Simulation summary

r2SCAN+rVV10//rev-vdW-DF2 gives SiH<sub>2</sub>N(CH<sub>3</sub>)<sub>2</sub>* dissociation to SiHN(CH<sub>3</sub>)<sub>2</sub>* + H* at the (110) surface of molybdenum (remark: the same calculation in rev-vdW-DF2 missed its lab check) an energy barrier for the surface reaction from the adsorbed initial state of 0.20 eV.

r2SCAN+rVV10//rev-vdW-DF2 gives the surface reaction CH<sub>3</sub>CH<sub>2</sub>CH<sub>3</sub>_ads → CH<sub>3</sub>CH<sub>2</sub>CH<sub>2</sub>_ads + H_ads on C54-type TiSi<sub>2</sub>(131) terminated by both Si and Ti atoms (axis convention a < b < c) (remark: the same calculation in rev-vdW-DF2 missed its lab check; the barrier may be too low, as DFT didn't follow the whole path) an energy barrier for the surface reaction from the adsorbed initial state of 0.91 eV and a saddle-point energy with respect to the gaseous reactant of 0.16 eV.

rev-vdW-DF2 predicts that the surface dissociation step Hf(NH)Br* + * → HfNBr* + H* on Hf/N-terminated HfN(100) (remark: this method missed its lab check; the program warned about an electronic state; the barrier may be too low, as DFT didn't follow the whole path) has an energy barrier for the surface reaction from the adsorbed initial state of 1.11 eV.

r2SCAN+rVV10//rev-vdW-DF2 predicts that the reaction RuCp(CO)* → Ru(Cp)* + CO* on Ru(0001) (remark: the same calculation in rev-vdW-DF2 missed its lab check) has an energy barrier for the surface reaction from the adsorbed initial state of 0.28 eV.

rev-vdW-DF2 predicts that the fragmentation of surface-bound CH<sub>2</sub>C into surface-bound CH<sub>2</sub> and a carbon adatom on the (001) face of beta-Mo<sub>2</sub>N terminated by molybdenum and nitrogen (remark: this method missed its lab check) has an energy barrier for the surface reaction from the adsorbed initial state of 1.21 eV.

optB88-vdW//rev-vdW-DF2 predicts that the reaction CCCC* → 2 C2* on Ir(111) (remark: the same calculation in rev-vdW-DF2 missed its lab check) has an energy barrier for the surface reaction from the adsorbed initial state of 1.44 eV.

rev-vdW-DF2 predicts that the surface reaction SiCl<sub>3</sub>OCH(CH<sub>2</sub>N(CH<sub>3</sub>)<sub>2</sub>)(CH<sub>3</sub>)(ads) → SiCl<sub>2</sub>OCH(CH<sub>2</sub>N(CH<sub>3</sub>)<sub>2</sub>)(CH<sub>3</sub>)(ads) + Cl(ads) on NiSi(111) (Ni/Si termination) (remark: this method missed its lab check; it probably has a faster way to split) has an energy barrier for the surface reaction from the adsorbed initial state of 0.96 eV and a saddle-point energy with respect to the gaseous reactant of -0.53 eV.

optB88-vdW//rev-vdW-DF2 gives *SiCl<sub>3</sub>I → *SiCl<sub>3</sub> + *I on t-MoSi<sub>2</sub>(112) (tetragonal phase, Si-terminated) (remark: the same calculation in rev-vdW-DF2 missed its lab check) an energy barrier for the surface reaction from the adsorbed initial state of 0.38 eV and a saddle-point energy with respect to the gaseous reactant of -0.25 eV.

r2SCAN+rVV10//rev-vdW-DF2 predicts that the reaction Ru(CO)4* → Ru(CO)3* + CO* on Al-terminated RuAl(100) precovered with 3.7 C2H5 per nm² (slab area 1.07 × 10⁻¹⁴ cm² per cell) (remark: the same calculation in rev-vdW-DF2 missed its lab check on clean surfaces' barriers; it may split as it lands; the layer rearranges into a higher form than its reference, and a lower one may exist) has an energy barrier for the surface reaction from the adsorbed initial state of 0.09 eV.

optB88-vdW//rev-vdW-DF2 predicts that CH<sub>3</sub>C(N)N* dissociation to CH<sub>3</sub>CN* + N* at the (0001) surface of cobalt (remark: the same calculation in rev-vdW-DF2 missed its lab check; the program warned about an electronic state) has an energy barrier for the surface reaction from the adsorbed initial state of 0.78 eV.

RPBE//rev-vdW-DF2 gives RhO(hfac)* → RhO* + hfac* on the Rh(211) surface (hfac: hexafluoroacetylacetonate) (remark: the barrier may be too low, as DFT didn't follow the whole path; the saddle is mainly another motion than the bond's breaking) an energy barrier for the surface reaction from the adsorbed initial state of 0.20 eV.

RPBE//rev-vdW-DF2 gives the reaction Ti(CH3CH(CH2)CH3)I3* → TiI3* + CH3CH(CH2)CH3* on Al-terminated γ-TiAl(110) an energy barrier for the surface reaction from the adsorbed initial state of 0.27 eV.

RPBE//rev-vdW-DF2 gives the reaction Ti(NH2)CpCl3* → TiCp(NH)Cl3* + H* on N/Ti-terminated TiN(100) an energy barrier for the surface reaction from the adsorbed initial state of 1.50 eV.

RPBE//rev-vdW-DF2 gives SiFI(ads) → SiF(ads) + I(ads) on Si-terminated IrSi(011) (axes b < a < c) (remark: the saddle has no imaginary mode on a rigid slab) an energy barrier for the surface reaction from the adsorbed initial state of 0.46 eV.

rev-vdW-DF2 predicts that CHNH<sub>2</sub>* dissociation to NH<sub>2</sub>* + CH* on Al<sub>3</sub>Ta(110)-Al (remark: this method missed its lab check) has an energy barrier for the surface reaction from the adsorbed initial state of 0.68 eV.

rev-vdW-DF2 predicts that the reaction Al(Me-amd)I2* → Al(Me-amd)I* + I* on Al-terminated θ-CuAl2(001) (Me-amd: N,N'-dimethylacetamidinate) (remark: this method missed its lab check) has an energy barrier for the surface reaction from the adsorbed initial state of 0.11 eV and a saddle-point energy with respect to the gaseous reactant of -1.99 eV.

rev-vdW-DF2 gives CH<sub>3</sub>NH<sub>2</sub>* dissociation to CH<sub>3</sub>NH* + H* at the (111) surface of copper (remark: this method missed its lab check) an energy barrier for the surface reaction from the adsorbed initial state of 1.59 eV and a saddle-point energy with respect to the gaseous reactant of 0.76 eV.

RPBE//rev-vdW-DF2 gives the Al(CH<sub>3</sub>)Cl* fragmentation step giving AlCl* + CH<sub>3</sub>* on a CoAl(110) slab with an Al/Co mixed termination an energy barrier for the surface reaction from the adsorbed initial state of 0.37 eV.

RPBE//rev-vdW-DF2 gives the reaction Al(CH3)2Cl* → Al(CH3)Cl* + CH3* on Al/Ir-terminated IrAl(110) (remark: only an estimate, as no saddle converged) an energy barrier for the surface reaction from the adsorbed initial state of 0.04 eV and a saddle-point energy with respect to the gaseous reactant of -0.83 eV.

r2SCAN+rVV10//rev-vdW-DF2 gives the reaction Ti(N(CH3)2)2* → Ti(CH3NCH2)(N(CH3)2)* + H* on Al-terminated Al3Ti(110) (remark: the same calculation in rev-vdW-DF2 missed its lab check; may include the slab's own magnetism; the barrier may be too low, as DFT didn't follow the whole path) an energy barrier for the surface reaction from the adsorbed initial state of 0.62 eV.

rev-vdW-DF2 predicts that the reaction ring-C6* → chain-C6* on Si-terminated NiSi2(111) (chain-C6: a chain of bare carbon atoms, ring-C6: a ring of bare carbon atoms) (remark: this method missed its lab check; the surface itself rearranges) has an energy barrier for the surface reaction from the adsorbed initial state of 0.62 eV.

optB88-vdW//rev-vdW-DF2 predicts that the dissociation step *CH<sub>3</sub>OH → *CH<sub>3</sub> + *OH on the (111) facet of Ni (remark: the same calculation in rev-vdW-DF2 missed its lab check) has an energy barrier for the surface reaction from the adsorbed initial state of 1.64 eV and a saddle-point energy with respect to the gaseous reactant of 1.01 eV.